Within DFT-PBEsol, ordered BaPdSi<sub>0.5</sub>Ge<sub>2.5</sub> (Amm2) (+1.2% shear, axes [010] and [100]) is found to have a nearest-neighbor distance averaged over all atoms of 2.675 angstrom, a shortest Pd–neighbor distance in the first coordination shell of 2.464 angstrom and a maximum first-shell bond length around palladium of 2.545 angstrom.